We ran r²SCAN on CsSn (space group #218) (T = 300 K) and found that its lattice contribution to the thermal conductivity is 0.25 W/m-K, its lattice thermal conductivity without isotope scattering is 0.25 W/m-K, its lattice thermal conductivity κ_L for 100 nm grains is 0.22 W/m-K, its phonon thermal diffusivity D_ph is 0.30 mm²/s, its constant-volume heat capacity is 0.83 MJ/(m³ K) and its heat-capacity-weighted phonon–phonon linewidth in per cent of frequency is 5.2.